Meep, on r2SCAN+rVV10 predicts that Ba2NiGa (space group Amm2) has a wire-grid PER at 193 nm of 6.2 dB and a transmittance of the wire-grid polariser at a wavelength of 193 nm of 19 %. r2SCAN+rVV10 predicts that Cd$_2$MgS$_4$Zn (space group I$\bar{4}$) has a bulk modulus of 66 GPa. r²SCAN gives Mn$_4$Si$_4$Zr$_3$ (space group Immm) a net magnetization of 0.00 μB/atom. r²SCAN gives Co$_4$CuNi$_7$ (space group P$\bar{3}$m1) a formation enthalpy of 0.01 eV/atom. HSE06 with spin-orbit coupling predicts that Cd$_3$MgS$_4$ (space group Pmn2$_1$) has a calculated band gap of 2.76 eV. r²SCAN gives N$_6$YZr$_4$ (space group Cmcm) a crystallographic density D$_x$ of 6.36 g cm⁻³, an energy relative to competing phases of -22 meV atom⁻¹, a cohesive energy per atom of 6.97 eV/atom and a density of states at the Fermi energy of 0.11 per eV per atom. r²SCAN predicts that Ag2SiP2 (space group I-42d) has a crystallographic density D$_x$ of 5.41 g cm⁻³, an energy relative to competing phases of 213 meV atom⁻¹ and a cohesive energy per atom of 3.34 eV/atom. the Bethe-Salpeter equation (on r2SCAN's bands) gives ZnCo$_2$O$_4$ (zinc cobaltite) (space group Fd$\bar{3}$m) a BSE-calculated electron–hole binding energy of the lowest-lying spin-singlet exciton of 0.907 eV, a singlet–triplet exchange splitting of the lowest exciton of 671.8 meV, a first bright exciton's oscillator strength in its most strongly absorbed polarisation of 0.2 per nm³, a total oscillator strength density of the lowest-lying bright exciton of 0.22 per nm³, an energy spacing from the lowest singlet exciton (S$_1$) to the first nondark one of 684 meV and a first bright exciton energy above S$_1$ of 684 meV. r²SCAN predicts that a (20$\bar{1}$)-oriented MnPt$_2$Se$_6$ surface (space group C2/m) has an electron work function of 5.66 eV. r²SCAN gives MnNi$_2$ (space group Cmmm) (remark: the magnetic order is undecided) a net magnetization of 1.62 μB/atom. Boltzmann equation in r2SCAN predicts that CsPd2O3 (space group R-3m) has a Wigner coherence term as a fraction of the total lattice thermal conductivity at 300 K (r2SCAN, Boltzmann transport) of 3.93 %, a max-to-min anisotropy ratio of the phonon thermal conductivity at 300 K from r²SCAN BTE calculations of 4.63, a r2SCAN BTE phonon thermal conductivity κ$_{ph}$ in the direction of poorest heat conduction at 300 K of 1.87 W/(m·K), a r2SCAN BTE mode-averaged phonon linewidth normalized by frequency at 300 K of 1.17 %, a κ$_l$,avg (300 K, phonon BTE, r2SCAN) of 6.39 W/(m·K) and a direction-averaged κ$_L$ (r2SCAN, 300 K, 20 nm grains) of 3.24 W/(m·K). r²SCAN gives the Tb2RhAl3(11-23) surface (space group R-3m) a surface energy of 1.41 J/m².